| crystal | space group | system | theory | remark | result |
|---|---|---|---|---|---|
| ZrO2 in the antipolar Pbca structure, dual-substituted on the cation sublattice with 6.25% Mg and 12.5% Nb | - | relaxed lattice parameters and positions (zero stress), one Zr26Nb4Mg2O64 SQS, no configurational averaging | LDA | not checked against measurements | calculated band gap (counting any defect levels) 2.76 eV |
| hafnium silicate | I4_1/amd | boron substitutional on silicon complexed with a missing oxygen atom, Cs-symmetric defect, net charge +1 | RPBE at r²SCAN's lattice | - | mean distance from B to 3 O neighbours (for the defect's B) 1.391 Å |
| diamond cubic silicon | Fd-3m | substitutional platinum dopant complexed with a substitutional selenium dopant, charge +1, spin 1/2, about C1 symmetry, nucleus: Pt with 3 Si at 2.32 to 2.34 Å and 1 Se at 2.52 Å, part of the defect and with the most spin | DD-PBE0 on HSE06 geometries | transition-metal guests' couplings missed their lab check; sensitive to the k-mesh; rough, as it's sensitive to the k-mesh; the orbital term is left out, and may be large | axial ¹⁹⁵Pt hyperfine coupling b (A∥ = a + 2b) 264 MHz |
| amorphous InGaZnO4 (cooled at 3 K/ps) | - | O atom (bonded to 2 Ga and 1 Zn; 2.89 Å from the defect) at an O vacancy (charge +2; the missing O was bonded to 1 In and 1 Ga; nearest metals In at 2.3 Å, Zn at 2.9 Å, Ga at 3.1 Å, In at 3.2 Å and In at 3.3 Å) | HSE06 on r²SCAN geometries | such values missed their lab check; a learned potential made the glass; includes a lasting rearrangement of the glass | quadrupole coupling C_Q of ¹⁷O 5.37 MHz |
| Ru | P63/mmc | Ti-F pair (Ti on Ru's site and F off-centre on a vacant Ru site), 96-site supercell, 3.58 Å apart, on lattice sites 4.27 Å apart, sharing 3 host neighbours, F beside 3 Ru | r2SCAN | - | shortest F-Ru distance 2.13 Å; displacement of F off the lattice site 0.73 Å |
| ligand exchange between PtF6 and SiH3N(CH3)2 to give Pt(N(CH3)2)F5 and SiH3F in the gas phase | - | - | PW6B95-D3(BJ) on a saddle from the learned potential OrbMol-v2 | not checked against measurements; DFT didn't confirm this saddle; strong spin-orbit coupling is left out | transition-state electronic energy relative to the separated reactants (triplet path, step 1 of 2) -203.0 kJ/mol |
| splitting of SiClOCH3* into CH3O* and SiCl* on the silicon-terminated (021) face of ZrSi2 (c the shortest axis, b the longest) | - | - | harmonic transition-state theory on RPBE//rev-vdW-DF2 | the barrier may be too low, as DFT didn't follow the whole path | log10 of the forward rate constant in s⁻¹ (200 °C) 2.7; log10 of the forward rate constant in s⁻¹ (300 °C) 4.3; log10 of the forward rate constant in s⁻¹ (400 °C) 5.4; log10 of the backward rate constant in s⁻¹ (300 °C, per site at unit coverages) -0.9 |
| an NbOI2-type monolayer of NbOI2 | - | at +4% biaxial strain, uniform polarization reversal at fixed lattice | LDA | not checked against measurements | switching barrier 70.44 meV per 8-atom cell |
| a-InZnO (In:Zn = 1:3) | - | Zn atom (bonded to 4 O; 3.76 Å from the defect) at an O vacancy (charge 0; the missing O was bonded to 4 Zn; nearest metals Zn at 1.6 Å, Zn at 1.8 Å, Zn at 1.9 Å, Zn at 2.1 Å and Zn at 3.5 Å) | HSE06 on r²SCAN geometries | such values missed their lab check; a learned potential made the glass; the sign means little, as η is near 1 | quadrupole coupling C_Q of ⁶⁷Zn -20.6 MHz |
| elementary step CH3CHCH* + * → CH2CHCH* + H* on Ir(100) | - | - | optB88-vdW//rev-vdW-DF2 | not checked against measurements | reaction energy (each species adsorbed separately) -0.55 eV |
| trisilylamine adsorbed on amorphous HfO2 with 6.7 F per nm² | - | not dissociated, surface concentration 0.84E14 cm-2 | ωB97M-V//r²SCAN+rVV10 | not checked against measurements; one small patch, and a learned potential made the glass; the surface is metastable, as it has a lower form | adsorption energy (negative if bound) -1.21 eV |
| protonolysis reaction TaI5 + (CH3)3CNH2 → Ta((CH3)3CNH)I4 + HI in the gas phase | - | - | ωB97M-V//ωB97X-D3(BJ) | this method missed its lab check on transition metals' reaction enthalpies | reaction enthalpy at 298 K -10.1 kJ/mol; Gibbs energy of reaction at 100 °C and 1 bar -1.8 kJ/mol; Gibbs energy of reaction at 200 °C and 1 bar 0.7 kJ/mol; Gibbs energy of reaction at 300 °C and 1 bar 3.1 kJ/mol; Gibbs energy of reaction at 400 °C and 1 bar 5.4 kJ/mol |